| Crystal | Symmetry | Case | Theory | Remark | Result |
|---|---|---|---|---|---|
| NbMo3 | Fm-3m | - | r2SCAN meta-GGA | doubtful: it includes the strain energy of another functional's geometry | mixing enthalpy (reference states: Mo and Nb, both in space group Im-3m) -90.65 meV per atom |
| GaAlSb2 | R-3m | - | DFT (PBEsol) | - | mean atomic volume 23.1 Å^3/atom |
| Mg8Sn3Ge | Pm-3m | - | DFT (PBEsol) | - | mean atomic volume 24.5 Å^3/atom |
| CuAl2-type Ta2Ni | I4/mcm | on the lattice of Ta2Si | DFT (PBEsol) | - | resistivity ρ at 300 K 65.0 uOhm cm |